First-principles data

At the HSE06 on r²SCAN geometries level, a Zn atom (bonded to 5 O; 3.36 Å from the defect) at interstitial H (charge -1; as H on metal; nearest metals Zn at 1.7 Å, In at 1.9 Å, Zn at 2.6 Å, Zn at 3.4 Å and Ga at 3.4 Å) in glassy InGaZnO$_4$ (remark: such values missed their lab check; a learned potential made the glass; usually not the lowest form at this charge) shows a quadrupole coupling C_Q of ⁶⁷Zn of 5.2 MHz.
At the LAK on r²SCAN geometries level, a Zn atom (bonded to 4 O at 1.97 to 2.01 Å) in a-InZnO (In:Zn = 1:3) (defect-free, quenched sample 2) (remark: such values missed their lab check; a learned potential made the glass) shows a quadrupole coupling C_Q of ⁶⁷Zn of 12.4 MHz.